At the ωB97M-V//r2SCAN+rVV10 level, the reaction O-H* + RuCpEt(CO)2 → O-Ru(C5H5)(CO)2* + C2H6 (RuCpEt(CO)2 = dicarbonyl(cyclopentadienyl)(ethyl)ruthenium) on amorphous SiO2 with 4.1 OH per 100 Å² of surface (A = 1.45 nm² per cell) (remark: r2SCAN+rVV10 missed its lab check on barriers; an approximate top, which may be no true saddle; one patch of a glass that a learned potential made; the slab has a lower form) shows an activation barrier (from the adsorbed state) of 1.09 eV and a transition-state energy (relative to the separated reactants) of 0.06 eV.

At the rev-vdW-DF2//r2SCAN+rVV10 level, the reaction butanal → C4H7O* + H* (as an enolate) on amorphous Al2O3 with 7.2 OH per 100 Å² of surface (A = 1.11 nm² per cell) (remark: r2SCAN+rVV10 missed its lab check on barriers; includes a surface proton's move; one patch of a glass that a learned potential made; the slab has a lower form) shows an activation barrier (from the adsorbed state) of 0.98 eV.

At the rev-vdW-DF2//r2SCAN+rVV10 level, the reaction Ni(CO)4 → Ni(CO)3* + CO* (dissociative adsorption) on pristine Ru(0001) surface (A = 1.01 nm² per surface cell) (remark: r2SCAN+rVV10 missed its lab check on barriers; a higher saddle may lie on the way; a lower path may exist; other bonds change too) shows an activation barrier (from the start of the path) of 0.01 eV, a transition-state energy (relative to the separated reactants) of -3.72 eV and a reverse barrier of 0.02 eV.

According to rev-vdW-DF2//r2SCAN+rVV10, the reaction Si-H* + MoO2Cl2 → Si-MoO2Cl* + HCl (ligand exchange on a hydrogen-ended surface) on (2×1)-reconstructed Si0.5Ge0.5(100) surface with each dimer atom capped by a single hydrogen atom (A = 1.22 nm² per surface cell) (remark: not checked against measurements; one random arrangement of the alloy) has an activation barrier (from the adsorbed state) of 1.22 eV, a transition-state energy (relative to the separated reactants) of 0.83 eV, a reverse barrier (from the adsorbed products) of 0.54 eV and an overall barrier (largest rise from any state to a later one, desorption included) of 1.22 eV.